First-principles data

- CdMgTe<sub>2</sub> [No. 115], at 1 gigapascals: HSE06 computed band gap E<sub>g</sub> 2.40 eV
- Zn<sub>5</sub>Zr [No. 10]: PBEsol computed band gap E<sub>g</sub> 0.00 eV
- PdSi<sub>2</sub>Ta<sub>2</sub> [No. 71]: r2SCAN electronic density of states near the Fermi level (within about 0.4 eV) 0.284 states/eV per atom, highest Γ-point phonon frequency of the simulation cell 503.9 cm⁻¹
- Zr2TeSe3Cl4 [Cm]: r²SCAN+D3(BJ) mean nearest-neighbour distance of Se 2.389 Å, mean nearest-neighbour distance of Te 2.503 Å
- Mg2NF [R-3m]: BLYP enthalpy of formation -2.02 eV/atom
- As<sub>6</sub>BeGe<sub>3</sub>Zn<sub>2</sub> [No. 5]: PBEsol electronic density of states near the Fermi level (within about 0.4 eV) 0.076 states/eV per atom, modulus of rigidity (Hill average) 42.72 GPa, Young's modulus E in the Hill approximation 106.7 GPa, Poisson's ratio (Voigt–Reuss–Hill average) 0.249, longitudinal acoustic velocity (polycrystalline average) 4.944 km/s, transverse sound velocity v<sub>t</sub> of the polycrystalline aggregate 2.860 km/s
- Hf<sub>3</sub>Se<sub>4</sub>Te<sub>2</sub> [No. 12], -4.5% (100) biaxial strain: MGGAC electronic density of states near the Fermi level (within about 0.2 eV) 0.102 states/eV per atom
- BTaW [No. 63]: r²SCAN+SOC atomic volume 12.8 Å³ per atom